First-principles data

- CoHfP(012) surface (Pnma, No. 62): PET-MAD, on structures that it relaxed and DFT didn't (remark: on (012), nearest to Co) energy of N2's fragments side by side by a learned potential, which relaxed the structures -3.56 eV